DFT results

crystal & symmetry & case & theory & result \\
\hline
scandium tantalate & P2$_1$ & under +3% shear between [100] and [010] & rev-vdW-DF2 & electron band mass 2.08 m_0 \\
MnIn$_2$ & P4/mmm & - & PET-OMat-S (machine-learned potential) & compression modulus 135 GPa \\
Fe$_4$CoAl$_2$ & R$\bar{3}$m & - & v2-sregTM & net magnetic moment μ 1.21 Bohr magnetons per atom \\
Ti$_3$VC$_2$P$_2$ & P$\bar{3}$m1 & ε = +3.6% along [0001], all other strain components zero & DFT (PBEsol) & density of states N(E) averaged over approximately E$_F$ ± 0.4 eV 0.454 states/eV per atom; strain energy 17.04 meV atom⁻¹; longitudinal stress in uniaxial tension (+) or compression (−) 12.28 GPa \\
Ga$_4$TeSe$_3$ & Cm & - & SCAN+rVV10 & calculated E$_g$ 1.10 eV \\
GeSc$_2$S$_4$ & I$\bar{4}$m2 & - & DFT (r2SCAN) & mean atomic volume 20.6 Å3/atom \\
CClP & I4mm & at 1.5 GPa & MS2 & reciprocal of the direction-averaged inverse hole effective mass 1.108 m_0 \\
Sr$_3$Mg$_3$In$_2$Ga & P$\bar{6}$2m & - & r²SCAN+SOC & enthalpy of formation -0.38 eV atom⁻¹ \\